Crystal, Case, Theory, Remark, Result
4H-SiC, "B_C–Oᵢ center, 4H polytype, charge 0, spin 1/2, on the hexagonal site of C, about Cs symmetry, nucleus: C with 4 Si at 1.86 to 1.90 Å, 3.0 Å from the atom with the most spin, mean of 2 alike", DFT-HSE06, this charge is never the stable one, isotropic ¹³C hyperfine coupling a 18.0 MHz; axial ¹³C hyperfine coupling b (A∥ = a + 2b) 3.32 MHz; net spin on the atom (in its Voronoi cell) 0.032 electrons; net s spin on the atom (in its PAW sphere) 0.003 electrons; net p spin on the atom (in its PAW sphere) 0.017 electrons
cubic diamond (C), "Al_C, charge +1, spin 1, about C3v symmetry, nucleus: C with 3 C at 1.51 Å and 1 Al at 1.76 Å, 2.93 Å from the atom with the most spin", DD-PBE0 on HSE06 geometries, probably depends on the cell's size, isotropic ¹³C hyperfine coupling a -2.52 MHz; axial ¹³C hyperfine coupling b (A∥ = a + 2b) -0.32 MHz; net spin on the atom (in its Voronoi cell) 0.007 electrons